At the HSE06 level, V_Si near the SiO$_2$/Si(110) interface (6.7 Å into the Si from interface 1, at a site bonded to 4 Si) (remark: one site in one model; this method missed its lab check) shows a (0/-1) charge transition level above the a-SiO$_2$ VBM of 4.22 eV and an E$_C$ − E$_t$ (0/-1, a-SiO$_2$) of 3.25 eV.
According to HSE06, C on Si's site near the interface of nitrided SiO2 on the polar faces of 4H-SiC (5.8 Å into the 4H-SiC from interface 1, the Si face, (0001), of 4H-SiC against nitrided SiO2, at a site bonded to 4 C) (remark: one site in one model; one charge is only metastable; this method missed its lab check) has a (+1/0) charge transition level above the a-SiO$_2$ VBM of 2.39 eV, an E$_C$ − E$_t$ (+1/0, a-SiO$_2$) of 5.09 eV, a 0/-1 CTL referenced to the 4H-SiC VBM of 3.48 eV, an E$_C$ − ε(0/-1) of 4H-SiC of -0.35 eV, a (0/-1) charge transition level above the a-SiO$_2$ VBM of 5.97 eV and an E$_C$ − E$_t$ (0/-1, a-SiO$_2$) of 1.50 eV.
At the HSE06 level, interstitial H near the interface of amorphous HfO2 on amorphous SiO2 (0.7 Å into the amorphous SiO2 from interface 2, bonded to 1 O at charge +1, bonded to 1 Hf at charge -1) (remark: one site in one model; a metastable level; the H stays a proton, with its electrons on the stack's own atoms; its depth differs with its charge; this method missed its lab check) shows a (0/-1) charge transition level above the a-SiO$_2$ VBM of 2.80 eV and an E$_C$ − E$_t$ (0/-1, a-SiO$_2$) of 4.67 eV.
At the HSE06 level, interstitial H near the interface of SiO2 on Si0.75Ge0.25(001) strained to Si (3.9 Å into the Si0.75Ge0.25 from interface 2, bonded to 2 Si at charge +1, bonded to 1 Si at charge -1) (remark: one site in one model; a metastable level; this method missed its lab check) shows a (0/-1) charge transition level above the a-SiO$_2$ VBM of 4.78 eV and an E$_C$ − E$_t$ (0/-1, a-SiO$_2$) of 2.69 eV.
According to HSE06, a vacant O site near the interface of orthorhombic-phase Hf$_{0.5}$Zr$_{0.5}$O$_2$(100) on amorphous SiO$_2$ (distance from interface 2 into o-Hf$_{0.5}$Zr$_{0.5}$O$_2$: 4.5 Å, site bonded to 1 hafnium and 2 zirconium atoms) (remark: one site in one model; a metastable level; this method missed its lab check) has a (-1/-2) charge transition level above the a-SiO$_2$ VBM of 5.49 eV and an E$_C$ − E$_t$ (-1/-2, a-SiO$_2$) of 1.99 eV.
According to HSE06, interstitial H near the interface of amorphous SiO2 on amorphous InGaZnO4 (6.0 Å into the amorphous SiO2 from interface 2, bonded to 1 O at charge +1, bonded to 1 Si at charge -1) (remark: one site in one model; one charge is only metastable; its depth differs with its charge; this method missed its lab check) has a (+1/-1) charge transition level above the a-SiO$_2$ VBM of 5.41 eV, an E$_C$ − E$_t$ (+1/-1, a-SiO$_2$) of 2.07 eV, a (0/-1) charge transition level above the a-InGaZnO$_4$ VBM of 3.10 eV, an E$_C$ − E$_t$ (0/-1, a-InGaZnO$_4$) of -0.47 eV, a (0/-1) charge transition level above the a-SiO$_2$ VBM of 3.85 eV and an E$_C$ − E$_t$ (0/-1, a-SiO$_2$) of 3.62 eV.